Crystal	Symmetry	Case	Theory	Result
F2GeSr2Te2	P-4m2	-	SCAN+rVV10	hole conductivity effective mass (directional harmonic mean) 0.629 m0
La6MoO12	R-3	-	HSEsol	theoretical VBM–CBM gap 3.70 eV
Au3SSe3Ta	R3m	using the Ag3TaSSe3 cell parameters	HSE06	theoretical VBM–CBM gap 1.10 eV
HfNbSe6Ti	R3	-	rev-vdW-DF2	E_form -1.13 eV/atom